Q: What does ωB97M(2) with measured sublimation enthalpies give for the reaction Ru(cymene)(tmm)(g) + 14 (CH3)2NNH2(g) → Ru(s) + 14 CH3NCH2(g) + 14 HCN(g) + 24 H2(g) (cymene: p-cymene, tmm: trimethylenemethane) (remark: the same calculation in ωB97M-V missed its lab check)?
A: The reaction enthalpy at 298 K is 19.11 eV.

Q: What does ωB97M(2) with measured sublimation enthalpies give for the reaction Rh(CH2CHCHCH2)Cp(g) + 18 H2O(g) → Rh(s) + 9 CO2(g) + 47/2 H2(g) (remark: the same calculation in ωB97M-V missed its lab check)?
A: The reaction enthalpy at 298 K is 5.90 eV.

Q: What does ωB97M(2) with measured sublimation enthalpies and rev-vdW-DF2's formation energy of the solid give for the reaction Ti(CH3)Cl3(g) + 5/2 [AlCl3]2(g) + 15/2 H2(g) → Al3Ti(s) + Al(CH3)Cl2(g) + AlCl(g) + 15 HCl(g) (remark: the same calculation in ωB97M-V missed its lab check)?
A: The reaction enthalpy at 298 K is 18.32 eV.

Task: estimate the CCSD(T) with measured sublimation enthalpies and rev-vdW-DF2's formation energy of the solid result for the reaction Ni(tmeda)Cl2(g) + 5 SiH2I2(g) → NiSi2(s) + tmeda(g) + 1/2 SiCl4(g) + 5/2 SiI4(g) + 5 H2(g) (tmeda: tetramethylethylenediamine).
Answer: reaction enthalpy at 298 K -1.63 eV

Task: estimate the ωB97M-V with measured sublimation enthalpies and rev-vdW-DF2's formation energy of the solid result for the reaction Co(CO)4(gas) + 4 SiH3Cl(gas) ⟶ CoSi2(solid) + 2 SiCl2(gas) + 4 CO(gas) + 6 H2(gas) (remark: this method missed its lab check).
Answer: reaction enthalpy at 298 K 1.07 eV

Task: estimate the ωB97M-V with measured sublimation enthalpies result for the Mo(C6H6)(CO)3/HCOOH process for Mo, Mo(C6H6)(CO)3(g) + 6 HCOOH(g) → Mo(s) + 15 CO(g) + 9 H2(g) (remark: this method missed its lab check).
Answer: reaction enthalpy at 298 K 9.78 eV

Task: estimate the ωB97M(2) with measured sublimation enthalpies and rev-vdW-DF2's formation energy of the solid result for the reaction 2 Ni(PF3)4(g) + 1/2 Si2Cl6(g) + 3/2 H2(g) → Ni2Si(s) + 8 PF3(g) + 3 HCl(g) (remark: the same calculation in ωB97M-V missed its lab check).
Answer: reaction enthalpy at 298 K 7.95 eV

Task: estimate the ωB97M(2) with measured sublimation enthalpies and rev-vdW-DF2's formation energy of the solid result for the reaction Ta(CH3)3Cl2(g) + 3 Al(CH3)3(g) → Al3Ta(s) + 5 C2H6(g) + 2 CH3Cl(g) (remark: the same calculation in ωB97M-V missed its lab check).
Answer: reaction enthalpy at 298 K -1.99 eV

Q: What does CCSD(T) with measured sublimation enthalpies give for the reaction Pt(acac)2(g) + H2(g) → Pt(s) + 2 CH3C(O)CHCCH2(g) + 2 H2O(g) (acac: acetylacetonate)?
A: The reaction enthalpy at 298 K is 1.67 eV.

Q: What does ωB97M(2) with measured sublimation enthalpies and rev-vdW-DF2's formation energy of the solid give for the reaction PtCl2(CO)2(g) + 2 SiH3N(CH3)2(g) → PtSi(s) + 2 CH3NCH2(g) + SiCl2(g) + 2 CO(g) + 4 H2(g) (remark: the same calculation in ωB97M-V missed its lab check)?
A: The reaction enthalpy at 298 K is 1.70 eV.

Q: What does ωB97M(2) with measured sublimation enthalpies and rev-vdW-DF2's formation energy of the solid give for the reaction MoCl4(g) + 3 SiH4(g) → MoSi2(s) + SiCl4(g) + 6 H2(g) (remark: the same calculation in ωB97M-V missed its lab check)?
A: The reaction enthalpy at 298 K is -5.28 eV.

Q: What does ωB97M-V with measured sublimation enthalpies and rev-vdW-DF2's formation energy of the solid give for the reaction Co(Me-amd)2(g) + SiHCl3(g) → CoSi(s) + 2 CH3NCNCH3(g) + C2H4(g) + 3 HCl(g) (Me-amd: N,N'-dimethylacetamidinate) (remark: this method missed its lab check)?
A: The reaction enthalpy at 298 K is 3.51 eV.

Q: What does CCSD(T) with measured sublimation enthalpies give for the reaction Ir(MeCp)(chd)(g) + 3/16 chd(g) → Ir(s) + cyclo[C(CH2)CHCHCHCH](g) + C6H6(g) + 9/8 CH4(g) (chd: 1,3-cyclohexadiene)?
A: The reaction enthalpy at 298 K is -0.03 eV.

Q: What does ωB97M-V with measured sublimation enthalpies and rev-vdW-DF2's formation energy of the solid give for the reaction W(CH3)6(g) + 2 SiH3N(CH3)2(g) → WSi2(s) + 2 CH3NCH2(g) + 4 H2(g) + 6 CH3(g) (remark: this method missed its lab check)?
A: The reaction enthalpy at 298 K is 7.90 eV.

Q: What does ωB97M-V with measured sublimation enthalpies and rev-vdW-DF2's formation energy of the solid give for the reaction NbBr5(g) + 2 SiHCl3(g) + 9/2 H2(g) → NbSi2(s) + 5 HBr(g) + 6 HCl(g) (remark: this method missed its lab check)?
A: The reaction enthalpy at 298 K is 5.05 eV.

Task: estimate the ωB97M(2) with measured sublimation enthalpies and rev-vdW-DF2's formation energy of the solid result for the reaction 3 Ir(Me-amd)(CO)2(g) + 5 SiH4(g) → Ir3Si5(s) + 3 CH3CHNCH3(g) + 3 HCN(g) + 6 CO(g) + 23/2 H2(g) (Me-amd: N,N'-dimethylacetamidinate) (remark: the same calculation in ωB97M-V missed its lab check).
Answer: reaction enthalpy at 298 K 2.36 eV

Task: estimate the ωB97M-V with measured sublimation enthalpies and rev-vdW-DF2's formation energy of the solid result for the reaction Sc(acac)3(g) + 3 [AlCl3]2(g) + 6 H2(g) → Al3Sc(s) + 3 Al(acac)Cl2(g) + 12 HCl(g) (acac: acetylacetonate) (remark: this method missed its lab check).
Answer: reaction enthalpy at 298 K 13.65 eV

Task: estimate the ωB97M(2) with measured sublimation enthalpies and rev-vdW-DF2's formation energy of the solid result for the reaction 2 Co(CH2CHCH2)(CO)3(g) + SiHCl3(g) → Co2Si(s) + C2H4(g) + 2 C2H2(g) + 6 CO(g) + 3 HCl(g) (remark: the same calculation in ωB97M-V missed its lab check).
Answer: reaction enthalpy at 298 K 12.56 eV

Task: estimate the ωB97M-V with measured sublimation enthalpies and rev-vdW-DF2's formation energy of the solid result for the reaction 2 Co(EtCp)2(g) + 9 Al(CH3)3(g) + 47/2 H2(g) → Co2Al9(s) + 14 C2H4(g) + 27 CH4(g) (remark: this method missed its lab check).
Answer: reaction enthalpy at 298 K -15.56 eV

Task: estimate the CCSD(T) with measured sublimation enthalpies and rev-vdW-DF2's formation energy of the solid result for the reaction Ti(N(CH3)2)4(g) + 2 SiH3CH3(g) → TiSi2(s) + 4 CH3NCH2(g) + 4 H2(g) + 2 CH4(g).
Answer: reaction enthalpy at 298 K 3.33 eV

Q: What does ωB97M-V with measured sublimation enthalpies and rev-vdW-DF2's formation energy of the solid give for the reaction 3 Mo(CO)6(g) + 2 SiH2Cl2(g) → Mo3Si(s) + SiCl4(g) + 18 CO(g) + 2 H2(g) (remark: this method missed its lab check)?
A: The reaction enthalpy at 298 K is 5.06 eV.

Task: estimate the ωB97M(2) with measured sublimation enthalpies and rev-vdW-DF2's formation energy of the solid result for the reaction TiCpCl3(g) + 3 Al(CH3)3(g) → TiAl(s) + AlCp(g) + AlCl3(g) + 9/4 C2H4(g) + 9/2 CH4(g) (remark: the same calculation in ωB97M-V missed its lab check).
Answer: reaction enthalpy at 298 K 0.87 eV

Q: What does ωB97M-V with measured sublimation enthalpies give for the heterogeneous reaction Ta(CH3O)5(gas) + 5 AlI3(gas) → Ta(solid) + 5 Al(CH3O)I2(gas) + 5/2 I2(gas) (remark: this method missed its lab check)?
A: The reaction enthalpy at 298 K is 4.26 eV.

Task: estimate the ωB97M(2) with measured sublimation enthalpies and rev-vdW-DF2's formation energy of the solid result for the reaction Ru(C6H6)(chd)(g) + SiCl4(g) + H2(g) → RuSi(s) + 2 C6H6(g) + 4 HCl(g) (chd: 1,3-cyclohexadiene) (remark: the same calculation in ωB97M-V missed its lab check).
Answer: reaction enthalpy at 298 K 1.27 eV

Q: What does ωB97M-V with measured sublimation enthalpies and rev-vdW-DF2's formation energy of the solid give for the reaction 6 Al(CH3CH(CH2)CH3)3(g) + Ru(dmbd)(CO)3(g) → RuAl6(s) + dmbd(g) + 9 CH3CH(CH3)CH3(g) + 9 CH3C(CH2)CH3(g) + 3 CO(g) (dmbd: 2,3-dimethylbutadiene) (remark: this method missed its lab check)?
A: The reaction enthalpy at 298 K is 0.27 eV.

Q: What does ωB97M-V with measured sublimation enthalpies and rev-vdW-DF2's formation energy of the solid give for the reaction 1/2 [NiCl2]2(g) + 3/2 SiH4(g) → NiSi(s) + 1/2 SiCl4(g) + 3 H2(g) (remark: this method missed its lab check)?
A: The reaction enthalpy at 298 K is -3.34 eV.

Q: What does ωB97M-V with measured sublimation enthalpies and rev-vdW-DF2's formation energy of the solid give for the reaction 3 Rh(acac)(CO)2(g) + 2 Si2H6(g) → Rh3Si4(s) + 3 CH3CCH(g) + 3 CH2CO(g) + 6 CO(g) + 9/2 H2(g) + 3 H2O(g) (acac: acetylacetonate) (remark: this method missed its lab check)?
A: The reaction enthalpy at 298 K is 3.00 eV.